Calculated properties

Si3Ge in the P-4m2 structure with 6.25% substitution of Ge by N (7.5×10²⁰ cm⁻³), ordered alloy, periodic array of neutral dopants, at the undoped r2SCAN lattice, site symmetry m, no spin-orbit coupling | LAK on r2SCAN geometries (remark: not checked against measurements; another form is close in energy, and other methods may prefer it) | N contribution to the conduction band minimum: 3.2 % | CBM spin splitting (minority − majority): -0.173 eV